At the band alignment in G0W0 (on r2SCAN's bands) level, the (010) surface of Na2SiAs2 [Ibam] shows an ionization energy (G0W0) of 4.45 eV and a one-shot GW electron affinity at the most stable facet of 2.75 eV.

According to G₀W₀@r2SCAN, with the vacuum from r2SCAN, the (0001) trigonal In2HfF6 surface [#164] (against: water) has an ionization energy (G0W0) of 5.47 eV and an electron affinity from one-shot GW of 2.67 eV.

At the band alignment in G0W0 (on r2SCAN's bands) level, the (110) triclinic MgTaO4 surface [#2] shows an ionization energy (G0W0) of 8.01 eV and an electron affinity from one-shot GW of 2.41 eV.

At the band alignment in G0W0 (on r2SCAN's bands) level, the (100) orthorhombic BaLu2Te4 surface [#62] shows an ionization energy (G0W0) of 4.94 eV and a one-shot GW electron affinity at the most stable facet of 3.14 eV.